At the PBEsol level, magnesium germanium nitride (R-3m, rhombohedral) shows a static relative permittivity of 22. At the PBEsol level, Sr4H4BrCl3 (I4mm) shows a static relative permittivity of 9. At the PBEsol level, Al3PAs2 (P3m1) shows a static relative permittivity of 11. According to PBEsol, wurtzite GaN (P63mc) (+1.6% biaxial strain in the (11-20) plane) has a static relative permittivity of 11. Experimentally, unstrained GaN (P63mc) has a static permittivity of 9 (300 K). According to PBEsol, Al3PAsSb (Imm2) (remark: doubtful) has a static relative permittivity of 12. At the PBEsol level, HfSiC2 (P3m1) shows a static relative permittivity of 18. At the PBEsol level, strontium difluoride (Fm-3m, cubic) (in the unit cell of BaF2) shows a static relative permittivity of 17. In the lab, unstrained SrF2 (fluorite, Fm-3m) shows a static permittivity of 6.19 (80 K).